formula	space group	case	method	result
ZrVNbN3	P3m1, No. 156	lattice parameters set to ZrTiNbN3 values	DFT-r2SCAN	density of states within about 0.2 eV of the Fermi level 0.623 states/eV per atom
Mo2RuNi	Pmmm, No. 47	-	DFT-HSE06	density of states within about 0.2 eV of the Fermi level 0.543 states/eV per atom; mean Fermi velocity 5.618 10⁵ m/s
Nb2Si3C5	R3m, No. 160	-	DFT-HSE06	density of states within about 0.2 eV of the Fermi level 0.308 states/eV per atom
Lu3RhNi2	P4/mmm, No. 123	-	DFT-PBEsol	density of states within about 0.2 eV of the Fermi level 0.572 states/eV per atom; shear modulus (Hill average) 46.54 GPa; Young's modulus (Hill average) 123.1 GPa; elastic constant C11 171.9 GPa; elastic constant C12 82.95 GPa; elastic constant C13 90.45 GPa
alpha′-Ag3In	Pm-3m	-	LAK	density of states within about 0.2 eV of the Fermi level 0.315 states/eV per atom; mean Fermi velocity 12.25 10⁵ m/s
Hf3WCN3	Amm2, No. 38	-	rev-vdW-DF2	density of states within about 0.2 eV of the Fermi level 0.315 states/eV per atom
V2GeSi3	Amm2	on the lattice of W2GeSi3	HISS	density of states within about 0.2 eV of the Fermi level 0.331 states/eV per atom
FeNi5	Cmmm, No. 65	-	vdW-DF-C09	density of states within about 0.2 eV of the Fermi level 0.981 states/eV per atom; spin polarisation near the Fermi level -67.51 %; largest spin moment on one atom 2.728 μB
SrPd2Al3	P6/mmm, No. 191	lattice parameters set to SrCu2Al3 values	MS-B86bl	density of states within about 0.2 eV of the Fermi level 0.595 states/eV per atom
CaMg2Zn3	P4/mmm	-	optPBE-vdW	density of states within about 0.2 eV of the Fermi level 0.392 states/eV per atom
A15 Cr3Ge	-	biaxially strained by -4.5% in the (111) plane, cell otherwise fixed	v2-sregTM	density of states within about 0.2 eV of the Fermi level 0.682 states/eV per atom
RuB2-type osmium diboride	-	+2% (001) biaxial strain	AM05	density of states within about 0.2 eV of the Fermi level 0.214 states/eV per atom; energy relative to the unstrained cell 14.81 meV/atom; mean in-plane stress, positive in tension 12.75 GPa
BaPdPbSi2	I4mm	-	DFT-PBEsol	density of states within about 0.2 eV of the Fermi level 0.371 states/eV per atom; shear modulus (Hill average) 35.43 GPa; Young's modulus (Hill average) 91.64 GPa; elastic constant C11 119.3 GPa; elastic constant C12 55.78 GPa; elastic constant C13 50.37 GPa
Co2SnSi2	P-3m1, No. 164	lattice parameters set to Co2AlSi2 values	DFT-r2SCAN	density of states within about 0.2 eV of the Fermi level 0.328 states/eV per atom
YNiZnSi2	I-4m2, No. 119	-	LAK	density of states within about 0.2 eV of the Fermi level 0.222 states/eV per atom
Hf2TaNbC4	I4/mmm, No. 139	-	TPSS	density of states within about 0.2 eV of the Fermi level 0.290 states/eV per atom
LiPr2O3H	Immm, No. 71	-	PBEsol+SOC	density of states within about 0.2 eV of the Fermi level 2.048 states/eV per atom; largest spin moment on one atom 1.828 μB; largest orbital moment on one atom, in size 1.666 μB
IrGe2	I4/mcm, No. 140	-	rVV10	density of states within about 0.2 eV of the Fermi level 0.358 states/eV per atom
vanadium diphosphide	P6/mmm, No. 191	-	r²SCAN+SOC	density of states within about 0.2 eV of the Fermi level 0.816 states/eV per atom
AgPd5Al4	P4/mmm	-	DFT-PBEsol	density of states within about 0.2 eV of the Fermi level 0.325 states/eV per atom; shear modulus (Hill average) 52.49 GPa; Young's modulus (Hill average) 142.3 GPa; elastic constant C11 209.0 GPa; elastic constant C12 134.9 GPa; elastic constant C13 149.5 GPa
TiWInC	P-6m2	-	DFT-r2SCAN	density of states within about 0.2 eV of the Fermi level 0.460 states/eV per atom
RbMoSeO6	P312, No. 149	uniaxially strained by +2% along [11-20]	DFT-PBEsol	density of states within about 0.2 eV of the Fermi level 0.194 states/eV per atom; energy relative to the unstrained cell 1.888 meV/atom; uniaxial stress, positive in tension 2.178 GPa
Mo2GaC MAX phase	P63/mmc	+2% uniaxial strain along [1-100], other dimensions held	DFT-r2SCAN	density of states within about 0.2 eV of the Fermi level 0.555 states/eV per atom; energy relative to the unstrained cell 4.929 meV/atom; uniaxial stress, positive in tension 5.875 GPa
LuCu4In	F-43m	-	DFT-r2SCAN	density of states within about 0.2 eV of the Fermi level 0.101 states/eV per atom